First-principles data

trigonal In3Pt2 in P-3m1, -2% uniaxial strain parallel to [11-20] by r²SCAN → a-axis lattice constant 4.575 Å, lattice parameter c 5.622 Å, mass per unit volume 12.14 g/cm^3, nearest-neighbor distance averaged over all atoms 2.740 Å, smallest first-neighbour distance of platinum 2.731 Å, d_max from Pt to its first coordination shell 3.271 Å; vs observed: unstrained In3Pt2 (D5_13, P-3m1): a = 4.53, c = 5.51 Å
trigonal Mo2Ta3Nb4 in P-3m1, 4 GPa by HSEsol+SOC → cell volume per atom 16.6 Å³/atom
Zr4Ir2Co in R-3m by CHGNet 0.3.0 (machine-learned potential) → cell volume per atom 19.6 Å³/atom
orthorhombic CrAgF5 in Immm, ferromagnetic (110) sheets with alternating magnetization by GGA-PBEsol (remark: doubtful: the average over energy may be far from the value at the Fermi level itself, and can even change the other way) → density of states within about 0.4 eV of the Fermi energy 0.631 states/eV per atom
triclinic C16H10CdN4O2 in P-1 by TASK (remark: doubtful) → me* 9.09 m_e
tetragonal Zr2Ba2N5 in P4/mmm by r²SCAN → bulk modulus 110 GPa
orthorhombic SnCu2BaS4 in I222, 1 GPa by GGA-PBEsol → calculated VBM–CBM gap 0.65 eV; vs observed: SnCu2BaS4 (trigonal, P31) at ambient pressure: band gap = 1.96 eV
Hf3ScBi2As2 in P3m1 by WC → density of states within about 0.2 eV of the Fermi energy 0.511 states/eV per atom
rhombohedral MoWSi3C5 in R3m, -1.5% equibiaxial strain in (0001) by r²SCAN → ε⊥ (normal to the (0001) plane) 0.693 %
tetragonal Co5NbTi4 in P4/mmm, 16 GPa by rMS-RPBEl → spin polarization near EF 30.04 %
orthorhombic Ni2CoTa in Amm2, -1.5% equibiaxial strain in (001) by CHGNet 0.3.0 (machine-learned potential) → strain energy 2.355 meV/atom, average in-plane normal stress (+ tensile, − compressive) -2.101 GPa
monoclinic Co2SrGeP in Cm by PBEsol+DMFT → calculated VBM–CBM gap 0.00 eV
La3BiSe2 in P-3m1, at 0.5 GPa by GGA-PBEsol → density of states within about 0.2 eV of the Fermi energy 0.479 states/eV per atom
ZrRuFeSn in P-43m by HSE06 (remark: doubtful: it includes the strain energy of another functional's geometry) → formation energy -0.34 eV/atom
HfAlGa2 in P4/mmm by r²SCAN → density of states within about 0.2 eV of the Fermi energy 0.403 states/eV per atom, average band velocity magnitude at EF 8.129 10⁵ m/s, Hill shear modulus 42.21 GPa, Hill Young's modulus EH 112.3 GPa, elastic stiffness constant C11 144.2 GPa, elastic stiffness constant C12 92.50 GPa
orthorhombic Rh5Ta in Cmmm by PET-OMat-S (machine-learned potential) → bulk modulus 242 GPa